Calculated properties

Compound & Symmetry & System & Theory & Remark & Lowest stable charge [e] \\
\hline
tetragonal Al1 Ga1 Sb2 & P$\bar{4}$m2, tetragonal & Cr$_{\mathrm{Ga}}$ defect, chemically ordered alloy & r2SCAN+rVV10 with HSE06 band edges & a further charge may be stable; a charge may not be stable; this method missed its lab check & -2 \\
orthorhombic C1 N4 Si2 & Aea2, orthorhombic & P$_{\mathrm{i}}$ defect & DD-RSH-CAM & a lower state may be missing; a further charge may be stable; the carriers may be the host's own; a charge may not be stable; this method missed its lab check & -3 \\
zinc-blende ZnS & F$\bar{4}$3m, cubic & As$_{\mathrm{i}}$ defect & DD-RSH-CAM & a lower state may be missing; a further charge may be stable; this method missed its lab check & -1 \\
cubic Cd1 Mg3 Te4 & P$\bar{4}$3m, cubic & Bi$_{\mathrm{Cd}}$ defect, chemically ordered alloy & DD-RSH-CAM & - & -1 \\
cubic Al3 Ga1 P4 & P$\bar{4}$3m, cubic & vanadium dopant on an Al site, chemically ordered alloy & HSE06 & this method missed its lab check & -1 \\
rock-salt PbSe & Fm$\bar{3}$m, cubic & C$_{\mathrm{Pb}}$ defect & DD-RSH-CAM & a lower state may be missing; a further charge may be stable; this method missed its lab check & 0.00 \\
orthorhombic Hf1 O2 & Pca2$_{1}$, orthorhombic & Ir$_{\mathrm{Hf}}$ defect & r2SCAN with HSE06 band edges & - & -5 \\
cubic Al3 In1 P4 & P$\bar{4}$3m, cubic & H$_{\mathrm{P}}$ defect, chemically ordered alloy & r2SCAN with HSE06 band edges & a charge may not be stable & -2 \\
orthorhombic As1 Ge1 Se1 & Pnna, orthorhombic & B$_{\mathrm{i}}$ defect & DD-RSH-CAM & a lower state may be missing; a further charge may be stable; this method missed its lab check & -3 \\
Al7BN8 & Cm & Gd on Al's site, an ordered alloy, on the 4b site with 4 N neighbours at a mean 1.90 Å & HSE06 & the carriers may be the host's own; a charge may not be stable; a further charge may be stable & -2 \\
Al8SbAs7 & F-43m & H on Sb's site, an ordered alloy & DD-RSH-CAM & a charge may not be stable; a further charge may be stable & -2 \\
3R-MoS2 & R3m & Er on Mo's site & HSE06 & a charge may not be stable; not checked against measurements & -3 \\
rhombohedral YOF & - & Fe$_{\mathrm{Y}}$ defect & r2SCAN with HSE06 band edges & a charge may not be stable; the carriers may be the host's own; this method missed its lab check & -3 \\